DFT results

| compound | space group | case | functional | theoretical direct gap E_g,dir [eV] |
|---|---|---|---|---|
| ordered Ge₀.₂₅Si₀.₇₅ | I-42d | uniaxial strain ∥ [100]: +3%, transverse dimensions constant | LMBJ | 1.166 |